Simulation summary

DFT-PBEsol gives the (11-20) surface of RhCo (P-6m2) (3.9 Å film) a work function of 4.56 eV.

PBE+D3 predicts that a 2D form of trigonal Bi2Cu3 (P-3m1) (3 layers) has a work function of 4.11 eV.

DFT-PBE gives the (11-20) surface plane of hexagonal AgCo (P-6m2) (8.1 Å film) a work function of 4.19 eV.

DFT-PBE predicts that a (110) film of NiPd (about 8 Å thick ({100} on the underlying cubic axes)) has a work function of 4.74 eV.

DFT-PBE predicts that the (100) surface of Hf2GaSi (Pmn21) (7.4 Å film) has a work function of 4.03 eV.

DFT-PBEsol predicts that the (100) surface of NiAgCu2 (I-4m2) (5.5 Å film) has a work function of 4.79 eV.

DFT (LDA) predicts that the (100) surface plane of monoclinic CoFe4 (C2/m) (3.5 Å film) (remark: doubtful) has a work function of 4.69 eV.

optB86b-vdW predicts that the (100) surface plane of tetragonal NbO4W (I-4m2) (8.0 Å film) has a work function of 3.86 eV.